compound, symmetry, system, functional, remark, result
VMnFeCo, F-43m, -, AM05, doubtful, electronic density of states near the Fermi level (within about 0.2 eV) 0.504 states/eV per atom; avg. Fermi velocity v_F 2.471 10⁵ m/s; spin polarization near the Fermi level -12.20 %; maximum local spin moment 2.239 μ_B
MgNi2Si2, -, "(100) film, about 11 Å thick (on the ordered crystal's own axes), with In for the outermost Mg", LDA, -, electronic density of states near the Fermi level (within about 0.2 eV) 0.448 states/eV per atom